First-principles data

Crystal; Case; Functional; Remark; ²⁷Al quadrupolar coupling constant [MHz]; Integrated spin magnetization in the atom's Voronoi volume [electrons]
α-Al₂O₃; carbon–vacancy complex (C_Al–v_Al), charge 0, spin 1, about C1 symmetry, nucleus: Al with 6 O at 1.84 to 1.98 Å, 1.87 Å from the atom with the most spin; DD-PBE0 on HSE06 geometries; the ground state is unsure; -2.99; -0.008